Compound; Space group; expt.; Functional; Energy of formation [eV/atom]
defect chalcopyrite ZnGa₂S₄; I4̄; -; r2SCAN+rVV10; -0.89
FeAl2O4; Fd-3m; formation enthalpy -470 kcal/mol, or -2.91 eV/atom (298 K); r2SCAN0; -2.96